intermetallic Co7Ni2 (space group P-31m), (10-11) slab, 9.4 Å film; PET-OMat-S (machine-learned potential); surface energy per unit area 2.57 J m-2
intermetallic RuPt2Al4 (space group R-3m), (11-20) slab, 10.5 Å film; hybrid DFT (HSE06) (remark: doubtful: it includes the strain energy of another functional's geometry); surface energy per unit area 1.90 J m-2